Simulation summary

Crystal	Space group	System	Theory	Remark	Surface energy [J m-2]
PbGe3O8(201) surface	Cmmm	-	r2SCAN	-	0.99
W3MoS8(10-16) surface	P-6m2	-	r²SCAN+rVV10	may be polar	1.41
NaYO2 (sodium yttrium oxide)	R-3m	(10-17)-oriented surface	r2SCAN	-	0.90
PbGeF6	R-3	(11-20) surface	r2SCAN	-	0.24